DFT results

tetragonal (P42/nmc) HfO2 with Ge on 25% of the cation sites, stress-free, one quasi-random Hf24Ge8O64 cell by r2SCAN+rVV10 (remark: the tetragonal cell is distorted, and is tetragonal only on average; the cell is held, and may deform if free) → effective polar phonon frequency 254 cm⁻¹
HNMe2 adsorbed on Ge(100)-(2×1), with one Cl on each dimer atom, coverage 0.78 per nm², intact by rev-vdW-DF2//r2SCAN+rVV10 (remark: not checked against measurements) → adsorption energy (negative if bound) -0.52 eV
the gas-phase reaction Li(dmap) → Li + dmap, dmap: 1-dimethylamino-2-propoxo by a collision-limit estimate on PBE0-D3(BJ) (remark: not checked against measurements) → upper bound on log10(k∞/s⁻¹) at 200 °C -25.2, upper bound on log10(k∞/s⁻¹) at 300 °C -17.8, upper bound on log10(k∞/s⁻¹) at 400 °C -12.6
amorphous SiO2 with 4.1 OH per nm², reaction O-SiH2(NHtBu)* + H2O → O-SiH2(OH)* + tBuNH2 (co-reactant's ligand exchange; following O-H* + SiH2(NHtBu)2 → O-SiH2(NHtBu)* + tBuNH2; the grafted Si is bonded to one O of the surface), 1.45 nm² cell by transition-state theory on r2SCAN+rVV10 (remark: this method missed its lab check on barriers; a higher saddle may lie on the way; one patch of a glass that a learned potential made) → log10 r (r in s⁻¹ per free site), from the gas phase at 1 Torr and 300 °C 4.9, log10 r (r in s⁻¹ per free site), from the gas phase at 1 Torr and 400 °C 4.6, common logarithm of the rate constant in s⁻¹ for the adsorbed reactant to cross the barrier at 100 °C 10.7, common logarithm of the rate constant in s⁻¹ for the adsorbed reactant to cross the barrier at 200 °C 11.2, common logarithm of the rate constant in s⁻¹ for the adsorbed reactant to cross the barrier at 300 °C 11.5, common logarithm of the rate constant in s⁻¹ for the adsorbed reactant to cross the barrier at 400 °C 11.8
single Au adatom on clean TiN(100) by r2SCAN+rVV10 (remark: the program warned about an electronic state) → shortest adatom–Ti bond length at the global-minimum site 2.51 Å, perpendicular height over the clean surface's highest atom, in the most favorable site 2.54 Å, Bader charge at the lowest-energy site -0.60 e, absolute Hirshfeld spin moment of the adatom at its most stable site 0.00 μB
β-Si$_3$N$_4$(0001) surface with 6.0 NH$_2$/nm² and 6.0 NH/nm², reaction N-SiH2I* + H → N-SiH2* + HI (ligand's removal by a hydrogen atom; following N-H* + SiH2I2 → N-SiH2I* + HI; the grafted Si is bonded to one NH of the surface), simulation box cross-sectional area: 1.50 nm2 by transition-state theory on HSE06-D3(BJ)//r2SCAN+rVV10 (remark: not checked against measurements; the products lie above the transition state; the saddle may be that of another motion) → log10 of the barrier-crossing rate in s⁻¹ per vacant site from the gas phase at 100 °C and 1 Torr 3.8, log10 of the barrier-crossing rate in s⁻¹ per vacant site from the gas phase at 200 °C and 1 Torr 4.3, log10 of the barrier-crossing rate in s⁻¹ per vacant site from the gas phase at 300 °C and 1 Torr 4.7, log10 of the barrier-crossing rate in s⁻¹ per vacant site from the gas phase at 400 °C and 1 Torr 4.9
Si3N4 on the polar faces of GaN, N atom (bonded to 2 Si at 1.74 to 1.75 Å and 1 Ga at 1.92 Å; 3.0 Å from the defect's centre; 1.1 Å into the amorphous Si3N4 from the interface at the Ga face (0001) of GaN) at an N vacancy (charge 0; spin moment 1 μB; 1.4 Å into the GaN from the interface at the Ga face (0001) of GaN) in a stack by r2SCAN ΔSCF on HSE06 geometries (remark: atoms' shifts narrowly missed their lab check; one small model of the interface; the mean of any spin-split line) → N 1s core-level shift (CLS) referenced to the same atom in the defect-free cell -0.07 eV
B1 MgO, C atom occupying an O lattice site, charge +2, spin 1, about C2v symmetry by DD-PBE0 on HSE06 geometries (remark: this charge is never the stable one) → integrated spin density summed over all C sites 1.35 electrons, integrated spin density summed over all Mg sites 0.22 electrons, integrated spin density summed over all O sites 0.43 electrons
beta-Ga$_2$O$_3$ (C2/m) containing 3.2×10²¹ bromine atoms per cubic centimeter in place of 5.56% of its oxygen atoms, periodic array of neutral dopants, site beside 3 Ga (1 of them tetrahedral), at the undoped r2SCAN lattice, no spin-orbit coupling by TASK on r2SCAN geometries (remark: not checked against measurements; forms that distort the whole host were lower; the mass is rough, as the band is strongly mixed) → doped-to-undoped band velocity ratio at the Fermi surface, corrected for supercell band folding 0.88
otherwise H-terminated Si(001)-2×1, band of the Si-Cl stretch of Cl bonded to Si (one mode per cell) at the reacting site after the step SiH2Cl2(g) → SiH2Cl* + Cl* (at neighbouring atoms of two dimers in one row (bare Ge and bare Ge)), computational cell 2.4 nm² in area by rev-vdW-DF2 (remark: the product may have lower forms) → average length of the stretching bonds 2.067 Å
O vacancy near the amorphous Al$_2$O$_3$/amorphous In$_3$GaZn$_2$O$_8$ interface, d = 2.0 Å from interface 1 into a-Al$_2$O$_3$, first shell 2 Al / 1 In by DFT-HSE06 (remark: one site in one model; one charge is only metastable; a nearby site is lower; a lower state of another sort isn't counted; includes a wider rearrangement of the stack; not converged with the cell's size; a lower structure may be missing; this method missed its lab check; includes rebonding) → ΔQ between the relaxed geometries of charge states +2 and 0 43.0 amu^½ Å
Cu2 O1 (No. 224), interstitial H, μ$_i$ = μ$_i$(pure element) for every species by rev-vdW-DF2 with HSE06 band edges (remark: not checked against measurements) → E$_{form}$ (E$_F$ at midgap) 1.06 eV, equilibrium charge state for a mid-gap Fermi level 0.00 e
α-Al$_2$O$_3$, N atom occupying an O lattice site neighboring a Cl atom occupying an O lattice site, charge 0, C1 symmetry, local vibrational mode: the only one by RPBE at r2SCAN's lattice (remark: its lab check passed, but had no case like this) → harmonic vibrational wavenumber 929 cm⁻¹
non-crystalline In-Zn oxide of metal composition In:Zn = 5:1, O atom (bonded to 2 In and 2 Zn; 3.80 Å from the defect) at an O vacancy holding one H (charge +1; as H on metal; the missing O was bonded to 3 In and 1 Zn; nearest metals In at 2.0 Å, Zn at 2.5 Å, In at 2.6 Å, In at 2.8 Å and In at 3.0 Å) by HSE06 on r2SCAN geometries (remark: such values missed their lab check; a learned potential made the glass) → oxygen-17 quadrupolar coupling C_Q -3.24 MHz
the reaction MoO(PhEt)* → Mo(PhEt)* + O* on Mo(321), PhEt: ethylbenzene by optB88-vdW//rev-vdW-DF2 (remark: this method puts whole depositions too far uphill) → energy of reaction with all species adsorbed separately 0.12 eV
amorphous GeSe$_2$ with one added Mo atom, energetically preferred site of each cell, arithmetic mean over cells by r2SCAN+rVV10 on r2SCAN geometries (remark: not checked against measurements; a learned potential made the glass; the guest binds to a flaw of the glass in some cells; inside a band) → (2+/1+) thermodynamic transition level above the valence band edge -0.20 eV
interstitial H near the Al$_2$O$_3$/Al$_{0.25}$Ga$_{0.75}$N(0001) interface, 1.4 Å into the amorphous Al2O3 from interface 1, the Ga face, (0001), of Al0.25Ga0.75N against Al2O3, bonded to 1 H at charge +1, bonded to 1 Al + 1 Ga at charge -1 by DFT-HSE06 (remark: one site in one model; the defect moves or rebonds away from this site; its depth differs with its charge; this method missed its lab check; includes rebonding) → ΔQ between the relaxed geometries of charge states +1 and -1 6.3 amu^½ Å
loss of one H atom from adsorbed Hf(CH$_3$)$_2$ to the Hf/N-terminated HfN(100) surface, leaving Hf(CH$_2$)(CH$_3$)* and H* by rev-vdW-DF2 (remark: the program warned about an electronic state; the barrier may be too low, as DFT didn't follow the whole path) → d(C–H) at the transition state for the bond being cleaved 1.57 Å, TS imaginary mode frequency with a frozen slab (absolute value) 1165 cm⁻¹, total net Bader charge of the adsorbed species in the TS geometry -0.39 e, zero-point energy contribution to the forward activation barrier -0.13 eV
amorphous InGaZnO4 of low density (5.24 g/cm³), In atom (neighbours O at 2.01, 2.05 and 2.08 Å; nearest metal In at 3.11 Å; 1.6 Å from the defect) at an O vacancy (charge +1; the missing O was bonded to 3 In and 1 Zn; nearest metals In at 1.6 Å, In at 2.0 Å, In at 2.8 Å, Zn at 2.8 Å and Zn at 3.3 Å) by LAK on r2SCAN geometries (remark: a learned potential made the glass; this form is never the stable one in HSE06) → spin-up minus spin-down s-electron count in the atomic PAW sphere 0.047 electrons, n$_p$↑ − n$_p$↓ within the atomic PAW sphere 0.071 electrons, on-site d spin population (PAW sphere) 0.012 electrons
clean NiSi(010) slab (Miller indices referred to the Pnma cell with b shortest), surface Ni atom (bonded to 5 Si, and to Mo of the adsorbate; level with the adsorbate-free surface's top heavy atom) beside reacted Mo(CO)6 (split into C5MoO5 (on Ni and Si) and CO (on Ni)), θ = 0.89 nm⁻² by PBEsol ΔSCF on r2SCAN+rVV10 geometries (remark: its lab check passed, but had no case like this; the thin slab distorts; the surface is metastable, as it has a lower form; its calibration, in a metal, may not carry over; other products may be lower) → Ni 2p3/2 core-level binding energy (CLBE, Fermi-level reference, aligned to one measured peak) 852.77 eV
gaseous SnMe3(NMe2) by PBE0-D3(BJ) → smallest Sn-C interatomic distance, central atom to ligand 2.140 Å, longest tin-carbon distance from centre to ligand 2.152 Å, Sn-N bond length (central atom to ligand) 2.046 Å, IAO atomic charge at the Sn center 1.27 e, Bader partial charge on the Sn centre 1.74 e
amorphous mixed oxide of indium, gallium and zinc in the atomic proportions 1:3:2, O atom (bonded to 1 In, 1 Ga and 1 Zn at 1.81 to 2.08 Å), quenched sample no. 7, free of defects by LAK on r2SCAN geometries (remark: such values missed their lab check; a learned potential made the glass) → oxygen-17 quadrupolar coupling C_Q 3.92 MHz
zincblende GaSb (No. 216), Te atom occupying a Sb lattice site, in the q = +1 charge state by DFT-PBEsol (remark: the host's gap nearly or wholly closes in this functional) → Te–Ga stretching force constant for the 4 nearest Ga neighbors 2.9 eV/Å²
Σ3 (111)[1-10] symmetric tilt grain boundary (coherent twin) in fcc Ir by DFT-r2SCAN (remark: this method missed its lab check) → grain boundary formation energy 0.236 J/m^2, interface excess volume per area 0.00 Å
wurtzite ZnO (P63mc), N on O's site, net spin 1 μB at charge 0 and 0 μB at charge -1 by HISS (remark: this level is far from its measurements; this method missed its lab check) → (0/1−) thermodynamic transition level above the valence band edge 1.99 eV, (0/1−) thermodynamic transition level below the conduction band edge 1.47 eV [experimental value: ZnO (P63mc): defect level above the valence band 180 meV (for N, acceptor, photoluminescence); ZnO (wurtzite, P63mc): defect level above the valence band 209 meV (for N, acceptor, bulk ZnO, DAP photoluminescence)]
clean (0001) facet of Ru, reaction Hf(MeCp)2Me(OMe) → C14H19HfO* + H* (by C-H scission; Hf(MeCp)2Me(OMe) = methoxo(methyl)bis(methylcyclopentadienyl)hafnium) at a full inhibitor layer of butanethiol (bound by BuSH → C4H9S* + ½ H2; 5.7 per nm²), less one molecule per cell,, 1.57 nm² of surface per supercell by optB88-vdW//r2SCAN+rVV10 (remark: not checked against measurements) → reaction energy from the separated reactants to the adsorbed products 0.70 eV
gaseous TaCl3(OH), name: trichloro(hydroxo)tantalum by ωB97M-V//ωB97X-D3(BJ) → E(cation//cation) − E(cation//neutral) -0.78 eV
an isolated pair of neutral He and Br atoms, lowest electronic state found, spin-unrestricted by scalar-relativistic r2SCAN → ⟨S²⟩ value at R = 1.3 Å 0.75, ⟨S²⟩ value at R = 1.4 Å 0.75, ⟨S²⟩ value at R = 1.5 Å 0.75, ⟨S²⟩ value at R = 1.6 Å 0.75, ⟨S²⟩ value at R = 1.8 Å 0.75, ⟨S²⟩ value at R = 2 Å 0.75
ZnO (wurtzite), Si content 4.17% of cation sites, compensating cation vacancies 4.17% of cation sites, σ = 0, single SQS configuration, Zn$_{44}$Si$_2$O$_{48}$ by r2SCAN+rVV10 → mean Zn charge state from Bader partitioning, positive for electron loss 1.29 e, mean Si charge state from Bader partitioning, positive for electron loss 3.30 e, mean O charge state from Bader partitioning, positive for electron loss -1.32 e
gas-phase dissociative electron attachment e⁻ + GeMe(NH2)3 → GeMe(NH2)2⁻ + NH2 by r2SCAN-D4//ωB97X-D3(BJ) (remark: not checked against measurements) → thermochemical threshold E$_{th}$(0 K) 2.22 eV
3C-GaP, interstitial Al, μ$_i$ = μ$_i$(pure element) for every species by DFT-HSE06 (remark: a lower state may be missing; the guest may have taken a host atom's site; not checked against measurements) → E$_{form}$ (E$_F$ at midgap) 3.04 eV, equilibrium charge state for a mid-gap Fermi level 1 e, formation energy at the VBM for charge state +1 1.92 eV
an isolated pair of neutral Sn and Ir atoms, lowest electronic state found, relative to the separate atoms by scalar-relativistic CCSD(T) (remark: not checked against measurements; lacks spin-orbit coupling, which matters here) → energy relative to the separated atoms at R = 1.1 Å 196.3 eV, energy relative to the separated atoms at R = 1.2 Å 126.7 eV, energy relative to the separated atoms at R = 1.3 Å 81.79 eV, energy relative to the separated atoms at R = 1.4 Å 51.69 eV, energy relative to the separated atoms at R = 1.5 Å 31.99 eV, energy relative to the separated atoms at R = 1.6 Å 19.13 eV